{"formula": "SrHfO3 with the perovskite structure", "case": "film orientation (110), biaxial strain +2%, space group Pnma (No. 62), pseudocubic frame with a ≤ b, single domain, temperature 0 K, constant strain", "xc": "LDA", "remark": "not checked against measurements", "cross-plane relative permittivity εr from the D–E chord between ±1 MV/cm": 27.5, "induced polarization along the film normal at E = 1 MV/cm [μC cm⁻²]": 2.35, "dielectric energy storage density under a field of 1 MV/cm perpendicular to the film [J/cm³]": 1.18}
{"formula": "perovskite SrTiO3 with 1 Zr for Ti in 4 formula units", "case": "(111) film at -2% biaxial strain, space group P1, pseudocubic axes a ≤ b ≤ c, single domain at 0 K and fixed strain", "xc": "LDA", "remark": "the same calculation in r2SCAN+rVV10 missed its lab check; for one orientation of the dopants; seems to include a switch that may be irreversible; the cell is polar, so this may be a frozen ferroelectric's response; omits the quantum motion that keeps real SrTiO3 non-polar", "cross-plane relative permittivity εr from the D–E chord between ±1 MV/cm": 174, "out-of-plane induced polarization at 1 MV/cm (stiffer sense) [μC cm⁻²]": 10.51, "volumetric energy storage density (ESD) at 1 MV/cm across the film thickness in the stiffer bias polarity [J/cm³]": 4.28}
{"formula": "perovskite-phase SrTiO3 with Ca occupying 4 of the Sr sites in 8 formula units", "case": "one quasi-random cell, (001) film clamped to the lattice of LaNiO3, space group Pm, pseudocubic axes a ≤ b, single domain at 0 K and fixed strain", "xc": "PBEsol", "remark": "the same calculation in r2SCAN+rVV10 missed its lab check; the perovskite cell's tilts and polarity may come from its cation order; for one orientation of the dopants; the cell is polar, so this may be a frozen ferroelectric's response; omits the quantum motion that keeps real SrTiO3 non-polar", "cross-plane relative permittivity εr from the D–E chord between ±1 MV/cm": 45.6, "out-of-plane induced polarization at 1 MV/cm (stiffer sense) [μC cm⁻²]": 3.54, "volumetric energy storage density (ESD) at 1 MV/cm across the film thickness in the stiffer bias polarity [J/cm³]": 1.73}
{"formula": "Hf-substituted anatase TiO2 (4 Hf on Ti sites per 8 formula units)", "case": "P21, one SQS relaxed to σij = 0, ideal anatase frame with a ≤ b, single domain, 0 K, constant strain", "xc": "PBEsol", "remark": "the same calculation in r2SCAN+rVV10 missed its lab check; seems to include a switch that may be irreversible; the cell is polar, so this may be a frozen ferroelectric's response", "b-axis large-signal dielectric constant κ for a ±1 MV/cm field swing": 87.4, "electric-field-induced polarisation at 1 MV/cm along the stiffer of +b and −b [μC cm⁻²]": 3.29, "energy stored per unit volume in a 1 MV/cm field along the stiffer of the ±b directions [J/cm³]": 1.52, "induced polarisation along the b axis at 1 MV/cm (softer polarity) [μC cm⁻²]": 12.00, "energy storage density at 1 MV/cm along b, in the softer direction [J/cm³]": 2.14}
{"formula": "rutile TiO2", "case": "(100) film clamped to the lattice of RuO2, space group Pnn2, the ideal rutile cell's axes, single domain at 0 K and fixed strain", "xc": "PBEsol", "remark": "the same calculation in r2SCAN+rVV10 missed its lab check; the cell is polar, so this may be a frozen ferroelectric's response; undoped rutile TiO2 comes out much too soft", "cross-plane relative permittivity εr from the D–E chord between ±1 MV/cm": 105, "induced polarization along the film normal at E = 1 MV/cm [μC cm⁻²]": 9.22, "dielectric energy storage density under a field of 1 MV/cm perpendicular to the film [J/cm³]": 4.65}
{"formula": "rutile TiO2", "case": "(101) film at 0% biaxial strain, space group P42/mnm, the ideal rutile cell's axes, single domain at 0 K and fixed strain", "xc": "r2SCAN+rVV10 with PBEsol's Born charges and ε∞", "remark": "this method missed its lab check; undoped rutile TiO2 comes out much too soft", "cross-plane relative permittivity εr from the D–E chord between ±1 MV/cm": 273, "induced polarization along the film normal at E = 1 MV/cm [μC cm⁻²]": 24.11, "dielectric energy storage density under a field of 1 MV/cm perpendicular to the film [J/cm³]": 10.25}
{"formula": "TiO2:Al,F (rutile, 1 Al_Ti + 1 F_O in 8 f.u.)", "case": "single-domain epitaxial (001) film at 0 K, biaxial strain of -2%, fixed cell, most stable of the arrangements tested, Cm phase, ideal rutile frame with a ≤ b", "xc": "LDA", "remark": "the same calculation in r2SCAN+rVV10 missed its lab check; undoped rutile TiO2 comes out much too soft", "cross-plane relative permittivity εr from the D–E chord between ±1 MV/cm": 92.3, "out-of-plane induced polarization at 1 MV/cm (stiffer sense) [μC cm⁻²]": 7.80, "volumetric energy storage density (ESD) at 1 MV/cm across the film thickness in the stiffer bias polarity [J/cm³]": 3.80}
{"formula": "rutile-structured TiO2 with Ti-site Ge substitution (1 in 8 f.u.)", "case": "stress-free, space group C2/m, the ideal rutile cell's axes a ≤ b, single domain at 0 K and fixed strain", "xc": "PBEsol", "remark": "the same calculation in r2SCAN+rVV10 missed its lab check; undoped rutile TiO2 comes out much too soft", "effective dielectric constant along the c axis over a ±1 MV/cm field range": 171, "c-axis induced polarization at E = 1 MV/cm [μC cm⁻²]": 15.01, "dielectric energy density at an applied field of 1 MV/cm in the c direction [J/cm³]": 6.88}